VTiO₄ (010) (space group Cmmm), 13.1 Å thick film by r²SCAN => work function 5.8 eV
TiHf₂N₃ (010) (space group Immm), 4.5 Å thick film by r2SCAN+rVV10 => work function 2.8 eV
Cu₂Pt (100) (space group C2/m), 15.8 Å thick film by PBEsol => work function 5.0 eV
MoHfN₂ (112̄0) (space group P6̄m2), 7.2 Å thick film by PBEsol => work function 3.2 eV
LaIn3 (space group Pm-3m), (111) surface, 8.2 Å film by PBEsol => work function 3.6 eV
PtF₄ (platinum tetrafluoride) (space group Fdd2), (100) slab, 11.6 Å thick film by PBEsol => work function 8.0 eV
IrO2, neutral Ir vacancy in a sheet, 36-atom cell by PBEsol => work function 6.5 eV
ordered Zr₀.₂Ti₀.₈N (001) (space group Immm), 7.6 Å thick film by PBEsol => work function 3.0 eV
HfPtSe3Te (space group Pm), sheet, 1 layer by r2SCAN+D3(BJ) (remark: doubtful) => work function 4.9 eV
Ti₂Hf₂CN₃ (112̄0) (space group R3̄m), 6.3 Å thick film by r²SCAN => work function 3.5 eV
TiNbRu4Al2 (space group R-3m), (10-10) surface, 6.2 Å film by PBEsol => work function 4.3 eV
MoAs₂ (molybdenum diarsenide) (space group C2/m), (100) slab, 7.9 Å thick film by PBEsol => work function 4.6 eV
Sn3SiS8, Sb substituting for Sn (site 2 of 2) in a sheet, 1 in 6 by PBEsol => work function 5.7 eV
IrTiO₄ (100) (space group Cmmm), 9.6 Å thick film by r²SCAN => work function 6.0 eV
Ti₂HfN₃ (101̄0) (space group P3̄m1), 7.9 Å thick film by PBEsol => work function 4.1 eV
Ti3CN2 (space group I4/mmm), (001) surface, 6.4 Å film by PBEsol => work function 3.0 eV
SnTi₂N₃Br (110) (space group P4/mmm), 8.6 Å thick film by PBEsol => work function 4.4 eV
MoGeSi (110) (space group I4mm), 11.6 Å thick film by optB88-vdW => work function 4.4 eV
WPb2 (space group P6222), (0001) surface, 10.1 Å film by PBEsol => work function 4.3 eV
Ti₂ZrN₃ (110) (space group I4/mmm), 8.7 Å thick film by r²SCAN => work function 2.3 eV
C54 titanium disilicide (001), 8.6 Å thick film by RPBE => work function 3.5 eV; vs observed: TiSi2 (Fddd): work function 3.95 eV
GeSb2S2Te2 (space group R3m), sheet, 2 layers by rev-vdW-DF2 (remark: doubtful) => work function 4.0 eV
AgZn₂Sr (110) (space group P4/mmm), 4.9 Å thick film by PBEsol => work function 3.1 eV
AlB2-type molybdenum diboride (112̄0), 7.6 Å thick film by LDA => work function 5.5 eV